1. tetragonal NiSrSi (P4/nmm): PBEsol resistivity times mean free path, ρλ (in the basal plane) 12.29 10⁻¹⁶ Ω m², resistivity times mean free path, ρλ (along c) 22.05 10⁻¹⁶ Ω m², Poisson's ratio (Hill average) 0.202, longitudinal speed of sound in a polycrystal 3.717 km/s, transverse speed of sound in a polycrystal 2.272 km/s, elastic Debye temperature 264.8 K
2. monoclinic AlBiS3 (P2_1/m): PBEsol mean electron mass 0.38 electron masses
3. monoclinic NiCo3Pd2Pt2 (C2/m): EAM (force field) elastic Debye temperature 309.9 K
4. orthorhombic copper(I) dicyanamide (Cmcm), +1% biaxial strain in the (001) plane: vdW-DF3-opt1 (remark: doubtful: it relaxed to a cell whose proportions differ from the given one's by over 8%) volume 13 Å³ per atom